First-principles data

compound & symmetry & system & theory & remark & formation energy relative to that of Cl on Al's site [eV] \\
\hline
OsAl & Pm-3m & Cl at a vacancy of Os near Os on Al's site & r2SCAN & not checked against measurements & -0.63 \\